{"compound": "antipolar orthorhombic (Pbca) ZrO2 with Ge on 6.25% of the cation sites", "system": "stress-free, one quasi-random Zr30Ge2O64 cell", "method": "r²SCAN+rVV10", "remark": "not checked against measurements", "energy difference from the polar Pca2_1 phase, E − E(Pca2_1) [meV per formula unit]": 13.5}